First-principles data

| Formula | Symmetry | System | expt. | Theory | Remark | Result |
|---|---|---|---|---|---|---|
| Hf<sub>2</sub>TiN<sub>3</sub> (010) surface | Immm, #71 | 4.5 Å film | - | PBE | - | γ<sub>surf</sub> 1.46 J m-2 |
| PbHgTe<sub>2</sub> | P3m1, #156 | 2D slab, 1 layer | - | HSE06@PBE | - | calculated band-gap energy 1.18 eV |
| PbMgSeTe | R3m | (11-20) surface, 4.3 Å film | - | HSE06 | - | calculated band-gap energy 2.59 eV |
| HfSSe | P3m1, #156 | - | - | PBE | - | calculated max. energy gap near E<sub>F</sub> 0.262 eV; calculated energy separation between the highest filled and lowest empty states 0.262 eV |
| claudetite (As<sub>2</sub>O<sub>3</sub>) | P2<sub>1</sub>/c, #14 | - | band gap 4.0 eV (monoclinic) | HSE06@PBE | - | calculated E<sub>g</sub>^dir 5.083 eV |
| TaVMoO8 | - | sheet | - | r2SCAN | doubtful | IP 9.23 eV |
| GeSi<sub>2</sub>N<sub>4</sub> | P2<sub>1</sub>/m, #11 | V<sub>Ge</sub><sup>0</sup>, 28-atom cell | - | HSEsol | doubtful: the moment doesn't fit the electron count, so bands are partly filled on this k-mesh | calculated max. energy gap near E<sub>F</sub> 3.474 eV; calculated energy separation between the highest filled and lowest empty states 0.000 eV; total spin magnetic moment of the cell 3 μ_B; maximum spin magnetic moment on a single atom 0.774 μ_B |
| MgSiO<sub>3</sub> | R32, #155 | - | MgSiO3 (enstatite, Pbca): band gap 8.8 eV (300 K, normal-incidence specular reflectance) | HSE06@PBE | - | calculated band-gap energy 6.79 eV |
| Co<sub>2</sub>NiSi<sub>6</sub> (100) surface | I4/mmm, #139 | 7.5 Å film | - | PBEsol | - | DOS within ~0.2 eV of E<sub>F</sub> 0.515 states/eV per atom |
| wurtzite GaN | P63mc | (10-10) surface, 5.5 Å film | - | PBE | doubtful: it includes the strain energy of another functional's geometry | γ<sub>surf</sub> 1.71 J m-2 |
| HfO2 | P42/nmc | Y substituting for Hf, under +0.75% of biaxial strain in the (001) plane, 1 in 8 | - | MACE-MPA-0 (machine-learned potential) | - | energy of substitution 1.99 eV |
| MnFe2Ni3 | Pmmm | (110) surface, 8.1 Å film | - | PBEsol | - | ⟨d<sub>NN</sub>⟩ 2.411 Å; separation of the film's two opposite outermost atomic planes 6.533 Å; shortest interatomic distance 2.358 Å |